{"compound": "VSnTeS2Se", "space_group": "Cm", "method": "HSE03", "calculated electronic band gap [eV]": 0.00}
{"compound": "CGe8Si3", "space_group": "P3m1", "method": "GFN1-xTB (tight binding)", "atomic volume [Å³ per atom]": 21.5}